Simulation summary

## GaMg₅Tl₂ (111) surface (space group I4/mcm, No. 140)
r²SCAN results
vacuum work function: 3.77 eV

## Ni₃Si₂ (001) surface (space group P2₁/m, No. 11), no spin
r²SCAN results
vacuum work function: 4.92 eV

## B₂C₁₄Ca (001) surface (space group Cmmm, No. 65)
r²SCAN results
vacuum work function: 2.19 eV

## AlNi₅Te₂ (001) surface (space group I4/mmm, No. 139)
r2SCAN+rVV10 results
vacuum work function: 4.43 eV

## KLa2Sc2Ru2As2O5 (space group I4/mmm), (103) surface
r²SCAN results
vacuum work function: 2.70 eV

## CoSn (space group P6/mmm), (20-21) surface
r²SCAN results
vacuum work function: 4.46 eV

## MoZn₂ (101̄1) surface (space group P6₃/mmc, No. 194)
GGA-PBEsol results
vacuum work function: 4.44 eV

## B₄RuV (101) surface (space group Pmmn, No. 59)
r²SCAN results
vacuum work function: 4.25 eV

## B₄MoTi (103) surface (space group Immm, No. 71)
r²SCAN results
vacuum work function: 4.09 eV

## Ag₄CaMg₈ (001) surface (space group I4/mmm, No. 139)
r²SCAN results
vacuum work function: 3.79 eV

## F₂Sr₂Zn (101) surface (space group I4/mmm, No. 139)
r²SCAN results
vacuum work function: 2.44 eV

## CoLi₂Si₃ (101̄0) surface (space group P6₃/mmc, No. 194), no spin
r²SCAN results
vacuum work function: 3.80 eV

## TiTaO4 (space group Cmmm), (010) surface
r²SCAN results
vacuum work function: 4.05 eV

## AlCr₂MnV (112̄0) surface (space group R3m, No. 160)
r²SCAN results
vacuum work function: 4.71 eV

## CdCo₂In₅ (110) surface (space group Cccm, No. 66)
r²SCAN results
vacuum work function: 4.05 eV

## SiTeTi (001) surface (space group P4/nmm, No. 129)
r2SCAN+rVV10 results
vacuum work function: 4.95 eV